| Compound | Case | Method | Remark | Mean energy of the majority-spin Sb p level in the conduction band (above the valence band edge) [eV] | Bottom of the majority-spin Sb p level in the conduction band (above the valence band edge) [eV] | Top of the majority-spin Sb p level in the conduction band (above the valence band edge) [eV] | Filling of the majority-spin Sb p level in the conduction band [%] | Share on Sb of the majority-spin Sb p level in the conduction band [%] |
|---|---|---|---|---|---|---|---|---|
| MgZnO2 (Pmc21) with Sb on 12.5% of the Zn sites (2.6×10²¹ cm⁻³) | ordered alloy, periodic array of neutral dopants, at the undoped r2SCAN lattice, site symmetry m, no spin-orbit coupling | TASK on r²SCAN geometries | not checked against measurements; the host is distorted throughout the cell; another form is close in energy, and other methods may prefer it | 5.43 | 4.67 | 6.92 | 0.0 | 45 |